Computed values

Formula & System & Functional & Remark & Result \\
\hline
reaction Mo(PhEt)2* → Mo(cyclo[C(CHCH3)CHCHCHCHCH])(PhEt)* + H* on Mo(110) precovered with 0.6 PhEt per nm² & 1.75 nm² cell, PhEt: ethylbenzene & harmonic transition-state theory on rev-vdW-DF2 & this method missed its lab check on clean surfaces' barriers; any barrier to entering the layer is left out; may be too fast, as any rise to the separated fragments isn't counted & log10 of the probability of reaction per impinging gas molecule at 300 °C, provided the layer does not block it 0.0 \\
the reaction [CH3][N]1[SiH]2[N]([CH3])[C]12[CH3]* → cyclo[C(CH3)(NCH3)N(CH3)SiH]* on Ir(111) & - & harmonic transition-state theory on optB88-vdW//rev-vdW-DF2 & the same calculation in rev-vdW-DF2 missed its lab check on barriers; it probably has a faster way to split; further bonds break past the saddle & log10 of the reactive uptake coefficient per gas-surface collision at T = 300 °C 0.0 \\
reaction AlH(CH3)2* → Al(CH3)2* + H* on Al-terminated θ-CuAl2(001) precovered with 6.8 CH3 per nm² & simulation cell of 1.46 nm² in the surface plane & harmonic transition-state theory on r2SCAN+rVV10//rev-vdW-DF2 & the same calculation in rev-vdW-DF2 missed its lab check on clean surfaces' barriers; the barrier may be too high, as the path starts above the reactants' lowest state; the surface itself rearranges; the layer rearranges into a higher form than its reference, and a lower one may exist & log10 of the probability of reaction per impinging gas molecule at 300 °C, provided the layer does not block it -1.7 \\
reaction RuCp2* → Ru(cyclo[CCHCHCHCH])(Cp)* + H* on Ru(0001) precovered with 7.5 H per nm² & simulation cell of 1.59 nm² in the surface plane & harmonic transition-state theory on optB88-vdW//rev-vdW-DF2 & the same calculation in rev-vdW-DF2 missed its lab check on clean surfaces' barriers; any barrier to entering the layer is left out; may be too fast, as any rise to the separated fragments isn't counted & log10 of the probability of reaction per impinging gas molecule at 300 °C, provided the layer does not block it 0.0 \\
the reaction Si2H6* → SiH3SiH2* + H* on Rh(111) precovered with 1.9 acac per nm² & 1.57 nm² cell, acac: acetylacetonate & harmonic transition-state theory on optB88-vdW//rev-vdW-DF2 & the same calculation in rev-vdW-DF2 missed its lab check on clean surfaces' barriers; any barrier to entering the layer is left out; the saddle is mainly another motion than the bond's breaking & log10 of the probability of reaction per impinging gas molecule at 300 °C, provided the layer does not block it -5.1 \\
surface reaction SiH$_{3}$CH$_{3}$_ad → SiH$_{2}$CH$_{3}$_ad + H_ad on Si-terminated MoSi$_{2}$(112) (tetragonal phase) in the presence of 14.5 coadsorbed F per nm² & simulation cell of 1.24 nm² in the surface plane & harmonic transition-state theory on rev-vdW-DF2 & this method missed its lab check on clean surfaces' barriers; the layer has a lower arrangement that the search missed; the surface itself rearranges; the layer rearranges into a higher form than its reference, and a lower one may exist; may include a further rebuilding of the surface & log10 of the probability of reaction per impinging gas molecule at 300 °C, provided the layer does not block it -8.7 \\